{"formula": "amorphous indium gallium zinc oxide with an atomic ratio of In:Ga:Zn = 2:3:1", "case": "Ga atom (neighbours O at 1.85, 1.93, 1.96, 1.98 and 2.12 Å; nearest metal Ga at 3.09 Å), non-defective cell, melt-quench realization 8", "xc": "DFT-r2SCAN", "remark": "not checked against measurements; a learned potential made the glass", "initial-state Ga 1s core-level binding energy shift relative to the Ga average in the defect-free film [eV]": 0.26}
{"formula": "amorphous indium gallium zinc oxide with an atomic ratio of In:Ga:Zn = 3:1:1", "case": "Ga atom (bonded to 5 O; 3.69 Å from the defect) at an O vacancy holding two H (charge 0; as two H on metals; the missing O was bonded to 4 In; nearest metals In at 2.1 Å, In at 2.2 Å, In at 2.4 Å, In at 2.6 Å and In at 3.8 Å)", "xc": "DFT-r2SCAN", "remark": "not checked against measurements; a learned potential made the glass; the structure isn't a minimum in HSE06; with the core hole its sign may differ", "initial-state Ga 1s core-level binding energy shift relative to the Ga average in the defect-free film [eV]": -0.03, "Ga 1s binding energy shift in the initial-state approximation, relative to the same atom without the defect [eV]": -0.13}
{"formula": "amorphous gallium-zinc oxide (2:1 Ga:Zn)", "case": "Ga atom (bonded to 4 O; 3.11 Å from the defect) at interstitial H (charge -1; as H on metal; nearest metals Ga at 1.5 Å, Ga at 2.5 Å, Ga at 2.8 Å, Ga at 3.0 Å and Ga at 3.1 Å)", "xc": "DFT-r2SCAN", "remark": "not checked against measurements; a learned potential made the glass; usually not the lowest form at this charge; without the cell's charged background, about 0.2 eV higher per unit of positive charge; with the core hole its sign may differ", "initial-state Ga 1s core-level binding energy shift relative to the Ga average in the defect-free film [eV]": -0.20, "Ga 1s binding energy shift in the initial-state approximation, relative to the same atom without the defect [eV]": 0.12}
{"formula": "amorphous indium gallium zinc oxide with an atomic ratio of In:Ga:Zn = 1:4:1", "case": "Ga atom (bonded to 4 O; 2.83 Å from the defect) at interstitial H (charge -1; as H on metal; nearest metals Zn at 1.7 Å, In at 1.8 Å, Ga at 2.8 Å, Ga at 2.9 Å and Ga at 3.4 Å)", "xc": "DFT-r2SCAN", "remark": "not checked against measurements; a learned potential made the glass; usually not the lowest form at this charge; without the cell's charged background, about 0.2 eV higher per unit of positive charge; with the core hole its sign may differ", "initial-state Ga 1s core-level binding energy shift relative to the Ga average in the defect-free film [eV]": -0.38, "Ga 1s binding energy shift in the initial-state approximation, relative to the same atom without the defect [eV]": -0.21}